DFT results

Q: What does r²SCAN give for GeS2 (space group No. 122)?
A: The maximum longitudinal piezoelectric stress coefficient is 0.06 C/m², the longitudinal d_max is 2.3 pC/N, the maximum shear piezoelectric response d_shear is 12.3 pC/N, the magnitude of the hydrostatic piezoelectric coefficient d_h is 0.0 pC/N, the highest longitudinal piezoelectric coefficient g is 32.2 mV m/N and the (k_t²)_max is 0.1 %.

Q: What does r2SCAN+rVV10 give for C14H24FeKN8 (space group No. 87) (remark: without LO-TO splitting)?
A: The highest Γ-point phonon frequency is 3198 cm^-1.

Task: estimate the r2SCAN+rVV10 result for MoW3Se4S4 (space group No. 156) (evaluated at temperature T = 600 K).
Answer: median free path ℓ of the phonons that carry heat 120 nm, median v_g of heat-carrying phonons 2.8 km s⁻¹ and median lifetime of heat-carrying phonons 28 ps

Task: estimate the HSE06+SOC result for holes in the valence band of UCaSr2O6 (space group No. 14).
Answer: largest ratio of power factor to scattering time at 300 K 8.9 ×10¹⁰ W/(m K² s), largest ratio of power factor to scattering time at 600 K 10 ×10¹⁰ W/(m K² s) and largest ratio of power factor to scattering time at 900 K 10 ×10¹⁰ W/(m K² s)

Task: estimate the r²SCAN result for ZnLi2GeO4 (space group No. 31) (evaluated at temperature T = 300 K).
Answer: frequency ω at which the normalized cumulative κ_L reaches 50% 69 cm^-1 and frequency ω at which the normalized cumulative κ_L reaches 90% 165 cm^-1

Task: estimate the r2SCAN+SOC result for free carriers (electrons) in alpha-PbO2 (space group No. 60) (remark: The undoped crystal's own electrons and holes change the coefficient by 10 μV/K or more up to 10¹⁹ per cm³ at 300 K, up to 10¹⁹ at 600 K and up to 10²⁰ at 900 K, and the second set's often at heavier doping and lower temperature too. Those values hang on the overlap, and on giving electrons and holes the same relaxation time. r2SCAN can close a real gap).
Answer: thermopower S with 1e+18 carriers/cm³ at 600 K -59 uV/K, thermopower S with 1e+19 carriers/cm³ at 600 K -60 uV/K and thermopower S with 1e+20 carriers/cm³ at 600 K -53 uV/K

Q: What does r2SCAN+U give for WCrBa2O6 (space group No. 139) (remark: without LO-TO splitting)?
A: The highest Γ-point phonon frequency is 804 cm^-1.

Q: What does r2SCAN+rVV10 give for CdIn2SiAs4 (space group I-42m) (at 300 K)?
A: The frequency at 50% cumulative lattice thermal conductivity for 100 nm grains is 50 cm^-1 and the frequency at 90% cumulative lattice thermal conductivity for 100 nm grains is 111 cm^-1.

Task: estimate the r2SCAN+U and HSE06 result for CaLa2MoO6 (space group P21/c).
Answer: static relative permittivity 24.4

Task: estimate the r²SCAN result for Nb10Si6C (space group P-31m).
Answer: temperature derivative of thermal pressure in the a direction at 300 K 3.5 MPa/K, compressive thermal stress along b per unit temperature rise in a fixed cell at 300 K 3.5 MPa/K and c-axis thermal pressure coefficient at 300 K 4.6 MPa/K

Q: What does r²SCAN give for double perovskite NbScBa2O6?
A: The high-frequency relative permittivity is 4.76, the lattice contribution to the static dielectric constant is 43.0, the refractive index n is 2.18, the optical birefringence is 0.000, the below-bandgap Fresnel reflectance is 0.138 and the electronic polarizability is 18.6 Å³ per formula unit.

Q: What does r²SCAN give for SrCuScTeS2 (space group Cmcm)?
A: The highest polar longitudinal optical phonon frequency is 322 cm^-1.

Q: What does r²SCAN give for GaInZn3O6 (space group No. 160)?
A: The highest lattice vibrational frequency is 673 cm^-1, the frequency of the uppermost LO branch as q → 0 is 639 cm^-1, the average phonon wavenumber is 335 cm^-1, the Θ_D from the first moment of the phonon DOS is 644 K, the width of the widest forbidden frequency range between phonon bands is 0 cm^-1 and the zero-point energy correction is 62.4 meV/atom.

Q: What does r²SCAN give for β-Hf2O9P2 (evaluated at temperature T = 600 K)?
A: The frequency at 50% cumulative lattice thermal conductivity for 100 nm grains is 72 cm^-1 and the frequency at 90% cumulative lattice thermal conductivity for 100 nm grains is 335 cm^-1.

Task: estimate the r2SCAN and r2SCAN+rVV10 result for paraelectric SbSI.
Answer: highest polar longitudinal optical phonon frequency 331 cm^-1

Q: What does r²SCAN give for Cu6GeNbS8 (space group No. 186) (evaluated at temperature T = 300 K)?
A: The frequency ω at which the normalized cumulative κ_L reaches 50% is 33 cm^-1 and the frequency ω at which the normalized cumulative κ_L reaches 90% is 52 cm^-1.